Calculated properties

Calculations on Hf3Si (Pm-3n) with r2SCAN yield an average Bader charge of Hf of 0.59 e and an average Bader charge of Si of -1.78 e.

With r²SCAN+rVV10, we obtain for Cs3KH4 (Cmmm) an average Bader charge of Cs of 0.75 e, an average Bader charge of K of 0.80 e and an average Bader charge of H of -0.77 e.

With r2SCAN, we obtain for La3Au4In2 (C2/m) an average Bader charge of La of 1.57 e, an average Bader charge of Au of -1.17 e and an average Bader charge of In of -0.01 e.

Calculations on NbPo2 (R3m) with r²SCAN+rVV10 yield an average Bader charge of Nb of 1.06 e and an average Bader charge of Po of -0.53 e.

Calculations on YNiGe2 (Cmcm) with r2SCAN yield an average Bader charge of Y of 1.71 e, an average Bader charge of Ni of -0.59 e and an average Bader charge of Ge of -0.56 e.

Calculations on MgPdSn (P-62m) with r2SCAN yield an average Bader charge of Mg of 1.60 e, an average Bader charge of Pd of -1.34 e and an average Bader charge of Sn of -0.26 e.

With r2SCAN, we obtain for Ba3Sr2Ca4 (C2/m) an average Bader charge of Ba of 0.45 e, an average Bader charge of Sr of 0.12 e and an average Bader charge of Ca of -0.40 e.

Calculations on Sr2Cu4ZnGa3 (P-4m2) with r2SCAN yield an average Bader charge of Sr of 1.38 e, an average Bader charge of Cu of -0.49 e, an average Bader charge of Zn of -0.07 e and an average Bader charge of Ga of -0.24 e.

Calculations on La2AgPdO6 (P-1) with r2SCAN yield an average Bader charge of Ag of 0.96 e, an average Bader charge of La of 2.17 e, an average Bader charge of Pd of 1.43 e and an average Bader charge of O of -1.12 e.

With r2SCAN, we obtain for Ni9Zn2Al (P4/mmm) an average Bader charge of Ni of -0.30 e, an average Bader charge of Zn of 0.32 e and an average Bader charge of Al of 2.06 e.

With r2SCAN, we obtain for Ni4PtZn5 (P4/mmm) an average Bader charge of Ni of -0.23 e, an average Bader charge of Pt of -0.64 e and an average Bader charge of Zn of 0.32 e.

With r2SCAN, we obtain for Sr2NiPtZn6 (Fm-3m) an average Bader charge of Sr of 1.39 e, an average Bader charge of Ni of -0.74 e, an average Bader charge of Pt of -1.49 e and an average Bader charge of Zn of -0.09 e.

With r2SCAN, we obtain for ScAuZn2 (Fm-3m) an average Bader charge of Sc of 1.49 e, an average Bader charge of Au of -1.34 e and an average Bader charge of Zn of -0.07 e.

With r2SCAN, we obtain for W2Mo (P-3m1) an average Bader charge of W of -0.08 e and an average Bader charge of Mo of 0.16 e.

With r²SCAN+rVV10, we obtain for Rb4AsH (C2/c) an average Bader charge of Rb of 0.68 e, an average Bader charge of As of -1.94 e and an average Bader charge of H of -0.80 e.

Calculations on MgRuGa5 (P4/mmm) with r2SCAN yield an average Bader charge of Mg of 1.63 e, an average Bader charge of Ru of -1.03 e and an average Bader charge of Ga of -0.12 e.

Calculations on SrNiZnGe2 (I-4m2) with r2SCAN yield an average Bader charge of Sr of 1.36 e, an average Bader charge of Ni of -0.26 e, an average Bader charge of Zn of 0.15 e and an average Bader charge of Ge of -0.63 e.

With r2SCAN, we obtain for NiZn6 (Cmcm) an average Bader charge of Ni of -0.53 e and an average Bader charge of Zn of 0.09 e.

With r2SCAN, we obtain for Nb6Si5 (Ibam) an average Bader charge of Nb of 0.85 e and an average Bader charge of Si of -1.02 e.

Calculations on Ba2ZnSn (P21/m) with r2SCAN yield an average Bader charge of Ba of 1.16 e, an average Bader charge of Zn of -0.74 e and an average Bader charge of Sn of -1.58 e.

Calculations on BaYAuTe3 (C2/m) with r²SCAN+rVV10 yield an average Bader charge of Ba of 1.38 e, an average Bader charge of Y of 1.86 e, an average Bader charge of Au of -0.31 e and an average Bader charge of Te of -0.98 e.

Calculations on NaFe(SO4)2 (C2/m) with r²SCAN+U yield an average Bader charge of Na of 0.92 e, an average Bader charge of Fe of 2.07 e, an average Bader charge of S of 4.10 e and an average Bader charge of O of -1.40 e.

With r2SCAN, we obtain for YbNiGa (Pnma) an average Bader charge of Yb of 1.32 e, an average Bader charge of Ni of -0.91 e and an average Bader charge of Ga of -0.41 e.

With r2SCAN, we obtain for Ni4RhPt5 (P4/mmm) an average Bader charge of Ni of 0.44 e, an average Bader charge of Rh of 0.20 e and an average Bader charge of Pt of -0.39 e.

Calculations on Y2Ag2Ge3 (Cmcm) with r2SCAN yield an average Bader charge of Y of 1.66 e, an average Bader charge of Ag of -0.38 e and an average Bader charge of Ge of -0.85 e.

Calculations on TiNbAl2 (I-4m2) with r2SCAN yield an average Bader charge of Ti of 0.99 e, an average Bader charge of Nb of -0.56 e and an average Bader charge of Al of -0.22 e.

With r²SCAN+rVV10, we obtain for Ni(BrO4)2·6H2O (P-3) an average Bader charge of Ni of 1.37 e, an average Bader charge of H of 0.64 e, an average Bader charge of Br of 2.80 e and an average Bader charge of O of -1.04 e.

With r2SCAN, we obtain for CaAc2Si2 (P4/mbm) an average Bader charge of Ca of 1.25 e, an average Bader charge of Ac of 1.25 e and an average Bader charge of Si of -1.72 e.

Calculations on Li2Pt3S4 (P2_1/c) with r2SCAN yield an average Bader charge of Li of 0.89 e, an average Bader charge of Pt of 0.13 e and an average Bader charge of S of -0.55 e.

Calculations on FePd2 (P-3m1) with r2SCAN yield an average Bader charge of Fe of 0.56 e and an average Bader charge of Pd of -0.28 e.

Calculations on LiBiP2Se6 (R-3) with r²SCAN+rVV10 yield an average Bader charge of Li of 0.89 e, an average Bader charge of Bi of 1.14 e, an average Bader charge of P of 0.42 e and an average Bader charge of Se of -0.48 e.

With r2SCAN, we obtain for BaIn2Al2 (P4/nmm) an average Bader charge of Ba of 1.22 e, an average Bader charge of In of -0.92 e and an average Bader charge of Al of 0.31 e.